- Ag8Si3GeS12 [P1]: hybrid DFT (HSE06) average volume per atom 22.2 A^3/atom
- Pt2Hf2S3Se5, neutral missing selenium atom (VSe) (site 3 of 3) in a sheet, 36-atom cell, from the pure elements: hybrid DFT (HSE06) defect formation energy 1.74 eV
- cesium lanthanum telluride CsLaTe2 [R3m], (11-20) surface, 4.7 Å film: HISS conduction band minimum below the vacuum level 2.27 eV
- Cu3PS4 [P-43m], neutral missing copper atom (VCu), 32-atom cell: DFT (PBEsol) near-Fermi-level density of states (DOS, window half-width ≈ 0.4 eV) 0.362 states/eV per atom
- francium palladium bromide Fr2PdBr6 [Fm-3m], (111) surface, 6.2 Å film: DFT (PBEsol) conduction band minimum below the vacuum level 4.95 eV
- Al7GaP4As4 [P1], neutral arsenic-on-phosphorus antisite defect (AsP) (site 3 of 4), 32-atom cell: DFT (r2SCAN) calculated maximum bandgap in the neighbourhood of the Fermi energy 1.708 eV, calculated occupied-unoccupied gap 1.708 eV
- intermetallic Sc3CoZn2 [P4/mmm], (110) surface, 6.8 Å film: hybrid DFT (HSE06) near-Fermi-level density of states (DOS, window half-width ≈ 0.2 eV) 0.525 states/eV per atom, spin polarisation near the Fermi level 7.28 %, largest local spin magnetic moment μ_spin 1.657 Bohr magnetons
- tantalum niobium tungsten carbide Ta2NbWC3 [R3m], (11-20) surface, 4.6 Å film: DFT (r2SCAN) calculated energy gap 0.00 eV
- YScGa [P4/nmm], neutral Ga-on-Y antisite, 24-atom cell: hybrid DFT (HSE06) near-Fermi-level density of states (DOS, window half-width ≈ 0.4 eV) 0.632 states/eV per atom
- ZrSnTe4 [Cmc21], sheet, 2 layers: r²SCAN+D3(BJ) cleaving energy 0.38 J/m2
- ordered ScP0.5As0.5 [R-3m], (11-20) surface, 3.8 Å film: DFT (r2SCAN) ⟨dNN⟩ 2.516 Å, vertical distance between the film's topmost and bottommost nuclei 2.291 Å, shortest interatomic distance 2.491 Å
- hafnium tin oxide HfSnO4 [Pmn21], indium atom occupying a hafnium lattice site (InHf), 1 in 4: DFT (PBEsol) calculated maximum bandgap in the neighbourhood of the Fermi energy 2.149 eV, calculated occupied-unoccupied gap 0.000 eV
- Sr3AsClBr2 [P4/mmm], neutral native chlorine interstitial (Cl_i), 28-atom cell: hybrid DFT (HSE06) calculated maximum bandgap in the neighbourhood of the Fermi energy 2.606 eV, calculated occupied-unoccupied gap 0.000 eV
- lanthanum nickel silicide LaNi6Si4 [P-6m2], indium atom occupying a silicon lattice site (InSi) (9-fold site), 1 in 12: MACE-MPA-0 (machine-learned potential) ΔE_sub 2.06 eV
- intermetallic ZrTiSn [I4/mmm], (100) surface, 7.9 Å film: GAM (remark: doubtful) largest local spin magnetic moment μ_spin 0.952 Bohr magnetons
- YCuSi [P-6m2], (11-20) surface, 4.1 Å film: DFT (PBEsol) near-Fermi-level density of states (DOS, window half-width ≈ 0.2 eV) 0.895 states/eV per atom